Calculated properties

r²SCAN predicts that a neutral magnesium-on-tin antisite (site 3 of 3) in tetragonal MgLa2Pt3Sn4 in P-4m2, tetragonal (30-atom cell) has a mean outward displacement of first-shell atoms from the defect site of -0.118 Å and a largest displacement magnitude among host-lattice atoms of 0.227 Å.

r²SCAN gives a neutral missing niobium atom in trigonal K3Nb2BiO9 in P-3m1, trigonal (30-atom cell) a mean outward displacement of first-shell atoms from the defect site of 0.180 Å and a largest displacement magnitude among host-lattice atoms of 0.370 Å.

r²SCAN predicts that a neutral scandium-on-gallium antisite (next to 5 Fe, 5 Ga and 2 Sc) in monoclinic ScFe5Ga7 in Cm, monoclinic (26-atom cell) has a mean outward displacement of first-shell atoms from the defect site of 0.048 Å and a largest displacement magnitude among host-lattice atoms of 0.207 Å.

HSE06 gives a neutral S-on-Se antisite in CdZn5S5Se in R3 (48-atom cell) a mean outward displacement of first-shell atoms from the defect site of -0.086 Å and a largest displacement magnitude among host-lattice atoms of 0.094 Å.

r²SCAN predicts that a neutral missing gallium atom in tetragonal Nb2Co2GaBi in I-42d, tetragonal (24-atom cell) has a mean outward displacement of first-shell atoms from the defect site of 0.014 Å and a largest displacement magnitude among host-lattice atoms of 0.134 Å.

r²SCAN gives a neutral missing magnesium atom (next to 1 S and 3 Te) in trigonal MgZn3S2Te2 in P3m1, trigonal (48-atom cell) a mean outward displacement of first-shell atoms from the defect site of -0.252 Å and a largest displacement magnitude among host-lattice atoms of 0.321 Å.

r2SCAN+D3(BJ) predicts that a neutral missing tellurium atom (5-fold site) in β-TeI (24-atom cell) has a mean outward displacement of first-shell atoms from the defect site of -0.037 Å and a largest displacement magnitude among host-lattice atoms of 0.383 Å.

r²SCAN predicts that a neutral missing fluorine atom in cubic RhF3 in Fd-3m, cubic (32-atom cell) has a mean outward displacement of first-shell atoms from the defect site of -0.040 Å and a largest displacement magnitude among host-lattice atoms of 0.062 Å.

HSE06 predicts that a neutral As-on-In antisite (site 2 of 3) in In3Ga3AlAs7 in P1 (28-atom cell) has a mean outward displacement of first-shell atoms from the defect site of -0.003 Å and a largest displacement magnitude among host-lattice atoms of 0.101 Å.

r²SCAN predicts that a neutral Cu vacancy (next to 12 Cu) in RhCu7 in Fm-3m (32-atom cell) has a mean outward displacement of first-shell atoms from the defect site of -0.014 Å and a largest displacement magnitude among host-lattice atoms of 0.014 Å.

r²SCAN gives a neutral Ga-on-Y antisite (next to 1 Ga, 12 Ni and 3 Y) in Y3Ni8Ga in Cm (36-atom cell) a mean outward displacement of first-shell atoms from the defect site of -0.025 Å and a largest displacement magnitude among host-lattice atoms of 0.398 Å.

r²SCAN gives a neutral missing oxygen atom (next to 1 Ag and 3 Ga) in monoclinic Ag2CrGaO4 in C2/m, monoclinic (32-atom cell) a mean outward displacement of first-shell atoms from the defect site of -0.129 Å and a largest displacement magnitude among host-lattice atoms of 0.529 Å.

r²SCAN gives a neutral missing palladium atom (site 2 of 4) in tetragonal TiPd9Al2 in P4/mmm, tetragonal (48-atom cell) a mean outward displacement of first-shell atoms from the defect site of -0.084 Å and a largest displacement magnitude among host-lattice atoms of 0.317 Å.

r²SCAN gives a neutral missing phosphorus atom (site 6 of 6) in rhombohedral In7AlP6As2 in R3m, rhombohedral (48-atom cell) a mean outward displacement of first-shell atoms from the defect site of -0.305 Å and a largest displacement magnitude among host-lattice atoms of 0.620 Å.

r²SCAN predicts that a neutral missing arsenic atom in monoclinic CsH6AsC2Se2 in C2/c, monoclinic (48-atom cell) has a mean outward displacement of first-shell atoms from the defect site of -0.265 Å and a largest displacement magnitude among host-lattice atoms of 1.544 Å.

r²SCAN predicts that a neutral missing strontium atom (site 2 of 2) in orthorhombic Sr3VN3 in Cmcm, orthorhombic (28-atom cell) has a mean outward displacement of first-shell atoms from the defect site of 0.192 Å and a largest displacement magnitude among host-lattice atoms of 0.322 Å.

r²SCAN predicts that a neutral missing arsenic atom in tetragonal Ba2Ca2As2O in I4/mmm, tetragonal (35-atom cell) has a mean outward displacement of first-shell atoms from the defect site of 0.068 Å and a largest displacement magnitude among host-lattice atoms of 0.084 Å.

r²SCAN predicts that a neutral arsenic-on-antimony antisite (site 3 of 5) in triclinic In7PAsSb5 in P1, triclinic (28-atom cell) has a mean outward displacement of first-shell atoms from the defect site of -0.138 Å and a largest displacement magnitude among host-lattice atoms of 0.154 Å.

r²SCAN predicts that a neutral missing cadmium atom (site 4 of 6) in trigonal Cd6STe5 in P3m1, trigonal (36-atom cell) has a mean outward displacement of first-shell atoms from the defect site of -0.250 Å and a largest displacement magnitude among host-lattice atoms of 0.265 Å.

r²SCAN predicts that a neutral titanium-on-iridium antisite in tetragonal HfTiIr4Zn2 in P4/mmm, tetragonal (32-atom cell) has a mean outward displacement of first-shell atoms from the defect site of 0.005 Å and a largest displacement magnitude among host-lattice atoms of 0.144 Å.

r2SCAN+D3(BJ) predicts that a neutral sulfur-on-selenium antisite (site 2 of 3) in trigonal Hf2Ta2S5Se3 in P3m1, trigonal (36-atom cell) has a mean outward displacement of first-shell atoms from the defect site of -0.030 Å and a largest displacement magnitude among host-lattice atoms of 0.032 Å.

r²SCAN predicts that a neutral cobalt-on-molybdenum antisite (site 1 of 2) in monoclinic MoRuRhCo in Pm, monoclinic (32-atom cell) has a mean outward displacement of first-shell atoms from the defect site of -0.021 Å and a largest displacement magnitude among host-lattice atoms of 0.048 Å.

r²SCAN gives a neutral missing oxygen atom (site 2 of 2) in rhombohedral Mg2YBiO6 in R3, rhombohedral (40-atom cell) a mean outward displacement of first-shell atoms from the defect site of 0.162 Å and a largest displacement magnitude among host-lattice atoms of 0.379 Å.

r²SCAN gives a neutral missing magnesium atom (site 2 of 3) in trigonal Mg3CdZn4S8 in P3m1, trigonal (64-atom cell) a mean outward displacement of first-shell atoms from the defect site of 0.077 Å and a largest displacement magnitude among host-lattice atoms of 0.129 Å.

PBEsol predicts that a neutral missing tellurium atom (site 3 of 5) in monoclinic Pb4Sn3Se2Te5 in Cm, monoclinic (42-atom cell) has a mean outward displacement of first-shell atoms from the defect site of -0.142 Å and a largest displacement magnitude among host-lattice atoms of 0.409 Å.

r²SCAN predicts that a neutral missing aluminum atom (next to 4 Sb) in trigonal InAl3P2Sb2 in P3m1, trigonal (32-atom cell) has a mean outward displacement of first-shell atoms from the defect site of -0.223 Å and a largest displacement magnitude among host-lattice atoms of 0.285 Å.

r²SCAN predicts that a neutral missing oxygen atom (next to 1 Pb and 2 Ti) in tetragonal TiPbO4 in I4_1md, tetragonal (24-atom cell) has a mean outward displacement of first-shell atoms from the defect site of 0.020 Å and a largest displacement magnitude among host-lattice atoms of 0.827 Å.

r²SCAN gives a neutral missing cobalt atom in tetragonal TiCo2Al3 in P4/mmm, tetragonal (24-atom cell) a mean outward displacement of first-shell atoms from the defect site of -0.040 Å and a largest displacement magnitude among host-lattice atoms of 0.062 Å.

r²SCAN predicts that a neutral missing indium atom (next to 1 As and 3 Sb) in monoclinic InGa2AsSb2 in Pm, monoclinic (24-atom cell) has a mean outward displacement of first-shell atoms from the defect site of -0.349 Å and a largest displacement magnitude among host-lattice atoms of 0.482 Å.

PBEsol predicts that a neutral missing fluorine atom (next to 8 F, 2 La, 1 Na and 1 Sr) in trigonal NaSrLaF6 in P3, trigonal (27-atom cell) has a mean outward displacement of first-shell atoms from the defect site of -0.002 Å and a largest displacement magnitude among host-lattice atoms of 0.052 Å.

r²SCAN predicts that a neutral missing gallium atom (site 1 of 4) in monoclinic Ga2Al2As3Sb in Cm, monoclinic (48-atom cell) has a mean outward displacement of first-shell atoms from the defect site of -0.092 Å and a largest displacement magnitude among host-lattice atoms of 0.110 Å.

r²SCAN gives a neutral Cu vacancy in CaCu2P2 in I4/mmm (25-atom cell) a mean outward displacement of first-shell atoms from the defect site of -0.018 Å and a largest displacement magnitude among host-lattice atoms of 0.072 Å.